Calculated properties

When LuMoO4Cl (space group P-1) is calculated with r2SCAN meta-GGA, the rms atomic displacement of lutetium per Cartesian direction at 298 K is 0.083 angstrom, the rms atomic displacement of molybdenum per Cartesian direction at 298 K is 0.081 angstrom, the rms atomic displacement of oxygen per Cartesian direction at 298 K is 0.116 angstrom and the rms atomic displacement of chlorine per Cartesian direction at 298 K is 0.123 angstrom.
We ran r2SCAN meta-GGA on Bi$_{2}$PtFeHf$_{2}$ (space group I$\bar{4}$2d) and found that its rms atomic displacement of hafnium per Cartesian direction at 298 K is 0.068 angstrom, its rms atomic displacement of iron per Cartesian direction at 298 K is 0.068 angstrom, its rms atomic displacement of platinum per Cartesian direction at 298 K is 0.067 angstrom and its rms atomic displacement of bismuth per Cartesian direction at 298 K is 0.068 angstrom.
We ran r2SCAN meta-GGA on TaAs (space group I41md) and found that its rms atomic displacement of tantalum per Cartesian direction at 298 K is 0.053 angstrom and its rms atomic displacement of arsenic per Cartesian direction at 298 K is 0.056 angstrom.
We ran r2SCAN meta-GGA on CsCl-type PdCa (space group Pm$\bar{3}$m) and found that its rms atomic displacement of calcium per Cartesian direction at 298 K is 0.109 angstrom and its rms atomic displacement of palladium per Cartesian direction at 298 K is 0.136 angstrom.
We ran r2SCAN meta-GGA on strontium trisulfide (space group P$\bar{4}$2$_{1}$m) and found that its rms atomic displacement of strontium per Cartesian direction at 298 K is 0.121 angstrom and its rms atomic displacement of sulfur per Cartesian direction at 298 K is 0.110 angstrom.
When WCoP2 (space group P63/mmc) is calculated with r2SCAN meta-GGA, the rms atomic displacement of tungsten per Cartesian direction at 298 K is 0.050 angstrom, the rms atomic displacement of cobalt per Cartesian direction at 298 K is 0.066 angstrom and the rms atomic displacement of phosphorus per Cartesian direction at 298 K is 0.061 angstrom.
We ran r2SCAN meta-GGA on rubidium barium phosphate (space group Pnma) and found that its rms atomic displacement of rubidium per Cartesian direction at 298 K is 0.110 angstrom, its rms atomic displacement of barium per Cartesian direction at 298 K is 0.094 angstrom, its rms atomic displacement of phosphorus per Cartesian direction at 298 K is 0.082 angstrom and its rms atomic displacement of oxygen per Cartesian direction at 298 K is 0.112 angstrom.
We ran r²SCAN+rVV10 on N$_{2}$H$_{8}$S$_{2}$O$_{8}$ (space group P2$_{1}$/c) and found that its rms atomic displacement of nitrogen per Cartesian direction at 298 K is 0.148 angstrom, its rms atomic displacement of hydrogen per Cartesian direction at 298 K is 0.244 angstrom, its rms atomic displacement of sulfur per Cartesian direction at 298 K is 0.125 angstrom and its rms atomic displacement of oxygen per Cartesian direction at 298 K is 0.159 angstrom.
We ran r2SCAN meta-GGA on SnMgNd$_{2}$O$_{6}$ (space group P2$_{1}$/c) and found that its rms atomic displacement of neodymium per Cartesian direction at 298 K is 0.068 angstrom, its rms atomic displacement of magnesium per Cartesian direction at 298 K is 0.069 angstrom, its rms atomic displacement of tin per Cartesian direction at 298 K is 0.056 angstrom and its rms atomic displacement of oxygen per Cartesian direction at 298 K is 0.079 angstrom.
We ran r2SCAN meta-GGA on GaCu$_{2}$BS$_{4}$ (space group I$\bar{4}$) and found that its rms atomic displacement of copper per Cartesian direction at 298 K is 0.107 angstrom, its rms atomic displacement of gallium per Cartesian direction at 298 K is 0.083 angstrom, its rms atomic displacement of boron per Cartesian direction at 298 K is 0.081 angstrom and its rms atomic displacement of sulfur per Cartesian direction at 298 K is 0.078 angstrom.
When NiZnP$_{2}$O$_{7}$ (space group P$\bar{1}$) is calculated with r²SCAN+U, the rms atomic displacement of zinc per Cartesian direction at 298 K is 0.086 angstrom, the rms atomic displacement of nickel per Cartesian direction at 298 K is 0.074 angstrom, the rms atomic displacement of phosphorus per Cartesian direction at 298 K is 0.064 angstrom and the rms atomic displacement of oxygen per Cartesian direction at 298 K is 0.083 angstrom.
We ran r2SCAN meta-GGA on Na$_{2}$BaMgP$_{2}$O$_{8}$ (space group P$\bar{3}$) and found that its rms atomic displacement of sodium per Cartesian direction at 298 K is 0.123 angstrom, its rms atomic displacement of barium per Cartesian direction at 298 K is 0.094 angstrom, its rms atomic displacement of magnesium per Cartesian direction at 298 K is 0.076 angstrom, its rms atomic displacement of phosphorus per Cartesian direction at 298 K is 0.069 angstrom and its rms atomic displacement of oxygen per Cartesian direction at 298 K is 0.100 angstrom.
When V$_{2}$Ti$_{3}$O$_{9}$ (space group C2/c) is calculated with r²SCAN+U, the rms atomic displacement of titanium per Cartesian direction at 298 K is 0.067 angstrom, the rms atomic displacement of vanadium per Cartesian direction at 298 K is 0.059 angstrom and the rms atomic displacement of oxygen per Cartesian direction at 298 K is 0.070 angstrom.
When Cu2O (space group I41/amd) is calculated with r2SCAN meta-GGA, the rms atomic displacement of copper per Cartesian direction at 298 K is 0.133 angstrom and the rms atomic displacement of oxygen per Cartesian direction at 298 K is 0.123 angstrom.
When MnCrTiP$_{3}$O$_{12}$ (space group R3c) is calculated with r²SCAN+U, the rms atomic displacement of manganese per Cartesian direction at 298 K is 0.096 angstrom, the rms atomic displacement of chromium per Cartesian direction at 298 K is 0.062 angstrom, the rms atomic displacement of titanium per Cartesian direction at 298 K is 0.064 angstrom, the rms atomic displacement of phosphorus per Cartesian direction at 298 K is 0.063 angstrom and the rms atomic displacement of oxygen per Cartesian direction at 298 K is 0.095 angstrom.
When zircon-type dysprosium vanadate is calculated with r2SCAN meta-GGA, the rms atomic displacement of dysprosium per Cartesian direction at 298 K is 0.067 angstrom, the rms atomic displacement of vanadium per Cartesian direction at 298 K is 0.066 angstrom and the rms atomic displacement of oxygen per Cartesian direction at 298 K is 0.095 angstrom.
When YBaSe$_{2}$F (space group P4/mmm) is calculated with r²SCAN+rVV10, the rms atomic displacement of barium per Cartesian direction at 298 K is 0.145 angstrom, the rms atomic displacement of yttrium per Cartesian direction at 298 K is 0.080 angstrom, the rms atomic displacement of selenium per Cartesian direction at 298 K is 0.127 angstrom and the rms atomic displacement of fluorine per Cartesian direction at 298 K is 0.185 angstrom.
When Mn2Os(CN)6 (space group P-31m) is calculated with r2SCAN meta-GGA, the rms atomic displacement of manganese per Cartesian direction at 298 K is 0.097 angstrom, the rms atomic displacement of osmium per Cartesian direction at 298 K is 0.079 angstrom, the rms atomic displacement of carbon per Cartesian direction at 298 K is 0.097 angstrom and the rms atomic displacement of nitrogen per Cartesian direction at 298 K is 0.118 angstrom.
We ran r2SCAN meta-GGA on BiMgO(PO4) (space group P21/c) and found that its rms atomic displacement of bismuth per Cartesian direction at 298 K is 0.075 angstrom, its rms atomic displacement of magnesium per Cartesian direction at 298 K is 0.078 angstrom, its rms atomic displacement of phosphorus per Cartesian direction at 298 K is 0.067 angstrom and its rms atomic displacement of oxygen per Cartesian direction at 298 K is 0.092 angstrom.
When calcium ferrite-type CaAl$_{2}$O$_{4}$ is calculated with r2SCAN meta-GGA, the rms atomic displacement of calcium per Cartesian direction at 298 K is 0.061 angstrom, the rms atomic displacement of aluminum per Cartesian direction at 298 K is 0.056 angstrom and the rms atomic displacement of oxygen per Cartesian direction at 298 K is 0.060 angstrom.
When Ba$_{2}$BN$_{2}$F (space group Pnma) is calculated with r2SCAN meta-GGA, the rms atomic displacement of barium per Cartesian direction at 298 K is 0.106 angstrom, the rms atomic displacement of boron per Cartesian direction at 298 K is 0.102 angstrom, the rms atomic displacement of nitrogen per Cartesian direction at 298 K is 0.129 angstrom and the rms atomic displacement of fluorine per Cartesian direction at 298 K is 0.120 angstrom.
We ran r2SCAN meta-GGA on BaPtB$_{2}$O$_{6}$ (space group R$\bar{3}$) and found that its rms atomic displacement of barium per Cartesian direction at 298 K is 0.089 angstrom, its rms atomic displacement of platinum per Cartesian direction at 298 K is 0.060 angstrom, its rms atomic displacement of boron per Cartesian direction at 298 K is 0.075 angstrom and its rms atomic displacement of oxygen per Cartesian direction at 298 K is 0.091 angstrom.
When CaGeSiO$_{5}$ (space group C2/c) is calculated with r2SCAN meta-GGA, the rms atomic displacement of calcium per Cartesian direction at 298 K is 0.086 angstrom, the rms atomic displacement of germanium per Cartesian direction at 298 K is 0.056 angstrom, the rms atomic displacement of silicon per Cartesian direction at 298 K is 0.056 angstrom and the rms atomic displacement of oxygen per Cartesian direction at 298 K is 0.073 angstrom.
When Zr$_{2}$La$_{2}$O$_{5}$Se$_{2}$ (space group I4/mmm) is calculated with r2SCAN meta-GGA, the rms atomic displacement of lanthanum per Cartesian direction at 298 K is 0.075 angstrom, the rms atomic displacement of zirconium per Cartesian direction at 298 K is 0.064 angstrom, the rms atomic displacement of oxygen per Cartesian direction at 298 K is 0.092 angstrom and the rms atomic displacement of selenium per Cartesian direction at 298 K is 0.080 angstrom.